First-principles data

formula  case  method  remark  absolute IR intensity A per cell (E-field perpendicular to the surface) [km/mol]
hydroxylated α-cristobalite SiO2(101) (single silanols, 4.9 OH/nm²)  band of the Al-C stretch of CH3 bonded to Al (mixed with the antisymmetric Al-O stretch of O bonded to two Al and C; one mode per cell) at the reacting site after the step O-SiMe3* + [AlMe2(OiPr)]2 → O-Al2Me3(OiPr)2* + SiMe4 (earlier: SiMe3(NMe2) binds at O-H and loses NMe2 as HNMe2), 1.6 nm² cell  rev-vdW-DF2  not checked against measurements; the product may have lower forms; less sure, as it couples to atoms that were held  1.8